formula  space group  case  theory  remark  result
Ga2B2As3Sb  Cm  -  PBEsol  doubtful: differences from other cells or methods may come from unequal k-meshes, smearings or other settings  highest Gamma-point phonon wavenumber of the calculated cell 610.4 cm-1
Ga2TeSSe  Cc  -  HSE06  -  highest Gamma-point phonon wavenumber of the calculated cell 353.1 cm-1
V2MoMn  P4/mmm  -  SevenNet-0 (machine-learned potential)  -  highest Gamma-point phonon wavenumber of the calculated cell 250.7 cm-1
Mg3ZnS2Se2  C2  -  PBEsol  -  highest Gamma-point phonon wavenumber of the calculated cell 339.6 cm-1; E_mix (ref. Mg2SSe and Zn2SSe, both I-42d) 9.241 meV/atom
CdZnAl2In2O8  Cm  -  SevenNet-l3i5 (machine-learned potential)  -  highest Gamma-point phonon wavenumber of the calculated cell 694.1 cm-1; E_mix (ref. CdZnIn4O8 and CdZnAl4O8, both R3m) 71.99 meV/atom
Au2SnGeAs2  P1  -  r2SCAN  -  highest Gamma-point phonon wavenumber of the calculated cell 246.0 cm-1; E_mix (ref. AuSnAs and AuGeAs, both C2) 11.20 meV/atom
CsIS2O  Cm  -  PBEsol  -  highest Gamma-point phonon wavenumber of the calculated cell 727.0 cm-1; E_mix (ref. CsIO3 and CsIS3, both R3m) 57.58 meV/atom
Zn2Si2Sb3As  C2  -  r2SCAN  -  highest Gamma-point phonon wavenumber of the calculated cell 358.9 cm-1; E_mix (ref. ZnSiAs2 and ZnSiSb2, both I-42d) 16.36 meV/atom
MgAgGaS3  Cm  -  r2SCAN  -  highest Gamma-point phonon wavenumber of the calculated cell 394.5 cm-1
Ca3SrNb2O9  P-3m1  -  MACE-MPA-0 (machine-learned potential)  -  highest Gamma-point phonon wavenumber of the calculated cell 853.3 cm-1
SrAl2Ga2S7  P-1  -  HSE06  -  highest Gamma-point phonon wavenumber of the calculated cell 511.7 cm-1; E_mix (ref. SrGa4S7 and SrAl4S7, both C2/c) 1.604 meV/atom
Mo3WO12  Cm  -  PBEsol  -  highest Gamma-point phonon wavenumber of the calculated cell 1008 cm-1
KAgC2N2  C2/m  -  r2SCAN  -  highest Gamma-point phonon wavenumber of the calculated cell 2213 cm-1
Ca2SbAu  I4/mmm  -  PBEsol  -  highest Gamma-point phonon wavenumber of the calculated cell 201.6 cm-1
Mg2NiO3  Immm  -1% [100] uniaxial strain  HSE06  -  highest Gamma-point phonon wavenumber of the calculated cell 584.3 cm-1; maximum atom-resolved spin moment 1.716 Bohr magnetons; elastic strain energy 0.920 meV/atom; uniaxial stress (tension positive) -3.233 GPa
Y4AlGa3O12  P-1  -  HISS  -  highest Gamma-point phonon wavenumber of the calculated cell 731.7 cm-1; E_mix (ref. YGaO3 and YAlO3, both Pnma) 3.844 meV/atom
Zr3Ru3Ir3Al2In  Imm2  -  r2SCAN  -  highest Gamma-point phonon wavenumber of the calculated cell 312.5 cm-1; E_mix (ref. ZrRuIrAl and ZrRuIrIn, both F-43m) 4.705 meV/atom
Pb2Sn2Se2STe  Cm  -  r2SCAN  -  highest Gamma-point phonon wavenumber of the calculated cell 175.3 cm-1; E_mix (ref. Pb2Sn2S3Te and Pb2Sn2Se3Te, both Cm) 3.214 meV/atom
Rb2K2Na4SeS3  I4mm  -  r2SCAN  -  highest Gamma-point phonon wavenumber of the calculated cell 235.4 cm-1; E_mix (ref. RbKNa2Se2 and RbKNa2S2, both P4mm) 4.189 meV/atom
Ag2ScGaSSe3  P1  -  HSE06  -  highest Gamma-point phonon wavenumber of the calculated cell 348.3 cm-1; E_mix (ref. Ag2Ga2SSe3 and Ag2Sc2SSe3, both C2) 7.491 meV/atom
In2SSe2  Cm  -  PBEsol  -  highest Gamma-point phonon wavenumber of the calculated cell 332.4 cm-1
Sr3Ca5Ru2N8  P1  -  r2SCAN  -  highest Gamma-point phonon wavenumber of the calculated cell 726.6 cm-1
Cu2HgIn2Se5  Cm  -  r2SCAN  -  highest Gamma-point phonon wavenumber of the calculated cell 222.3 cm-1
PtCuAsS2  Cmc21  -  PET-MAD-S 1.6 (machine-learned potential)  -  highest Gamma-point phonon wavenumber of the calculated cell 350.3 cm-1